First-principles data

With PBE+D3, we obtain for a neutral native Zn interstitial (Zn_i) in sphalerite ZnSe (supercell of 32 atoms) a calculated widest gap near the Fermi level of 0.692 eV and a calculated gap between filled and empty levels of 0.118 eV. Experiment gives undoped ZnSe (zincblende, F-43m) a band gap of 2.7 eV (298 K).
Calculations on a neutral O vacancy (VO) in a sheet of PbO (supercell of 36 atoms) with DFT (LDA) yield a calculated widest gap near the Fermi level of 1.278 eV and a calculated gap between filled and empty levels of 1.122 eV.
Calculations on hexagonal ordered Mg0.5Cd0.5Se [P63mc, hexagonal] with DFT-PBEsol yield a calculated widest gap near the Fermi level of 1.123 eV and a calculated gap between filled and empty levels of 1.123 eV.
With AM05, we obtain for Pb3S2Se [P-3m1] a calculated widest gap near the Fermi level of 0.300 eV and a calculated gap between filled and empty levels of 0.300 eV.
Calculations on Mo substituting for Nb (site 2 of 2) in LaYNb2O8 [C2] (1 in 4) with vdW-DF-cx yield a calculated widest gap near the Fermi level of 2.600 eV and a calculated gap between filled and empty levels of 0.000 eV.
Calculations on a neutral Se vacancy (next to 1 Mo and 2 W) in WMo3Se4Te4 [Imm2] (24-atom cell) with r2SCAN+rVV10 yield a calculated widest gap near the Fermi level of 0.550 eV and a calculated gap between filled and empty levels of 0.550 eV.
Calculations on Cs3ScV2O8 [P-3m1] with DFT-PBE yield a calculated widest gap near the Fermi level of 3.048 eV and a calculated gap between filled and empty levels of 3.048 eV.
With DFT-PBEsol, we obtain for a neutral Cd vacancy (VCd) in rhombohedral CdZnSn2O6 [R3, rhombohedral] (supercell of 40 atoms) a calculated widest gap near the Fermi level of 1.346 eV and a calculated gap between filled and empty levels of 0.000 eV.
With mBJ, we obtain for substitutional Bi on the Te site (BiTe) (site 3 of 3) in monoclinic Te5Se [P2, monoclinic] (on 1 of 20 sublattice sites) a calculated widest gap near the Fermi level of 0.222 eV and a calculated gap between filled and empty levels of 0.000 eV.
With PBE+D2, we obtain for substitutional Si on the As site (SiAs) (next to 4 Al) in trigonal GaAl2PAs2 [P3m1, trigonal] (on 1 of 8 sublattice sites) a calculated widest gap near the Fermi level of 0.844 eV and a calculated gap between filled and empty levels of 0.000 eV.
Calculations on substitutional Cd on the Al site (CdAl) (site 5 of 8) in trigonal ordered AlSe0.625S0.375 [P3m1, trigonal] (on 1 of 24 sublattice sites) with r2SCAN+D3(BJ) yield a calculated widest gap near the Fermi level of 1.012 eV and a calculated gap between filled and empty levels of 0.210 eV.
With DFT-HSE06, we obtain for a neutral native S interstitial (S_i) in trigonal HgZnSSe [P3m1, trigonal] (supercell of 36 atoms) a calculated widest gap near the Fermi level of 1.171 eV and a calculated gap between filled and empty levels of 1.171 eV.
Calculations on trigonal Sn3N4 [P31c, trigonal] with DFT-PBEsol yield a calculated widest gap near the Fermi level of 0.294 eV and a calculated gap between filled and empty levels of 0.294 eV. In the lab, Sn3N4 (γ, spinel, Fd-3m) shows a band gap of 1.55 eV.
Calculations on a neutral S vacancy (VS) in antifluorite Li2S (supercell of 48 atoms) with HSE06@PBE yield a calculated widest gap near the Fermi level of 2.386 eV and a calculated gap between filled and empty levels of 1.828 eV.
With HSEsol, we obtain for rhombohedral YInAlGaO6 [R3, rhombohedral] a calculated widest gap near the Fermi level of 4.410 eV and a calculated gap between filled and empty levels of 4.410 eV.
With HSE06@PBE, we obtain for a neutral Sn vacancy (4-fold site) in ZrSn2GeO8 [I-4] (24-atom cell) (remark: doubtful) a calculated widest gap near the Fermi level of 1.887 eV.